Nb, film with its surfaces parallel to the (111) planes, ~10 Å thick by revPBE => average DOS within approximately ±0.2 eV of the Fermi level 1.325 states/eV per atom
tetragonal Fe2As (P4/nmm), (100) face, film 9.2 angstroms in thickness by DFT (PBE) => average DOS within approximately ±0.2 eV of the Fermi level 0.870 states/eV per atom, spin polarisation near the Fermi level -48.50 %, largest single-site spin moment (m_max) 2.601 μB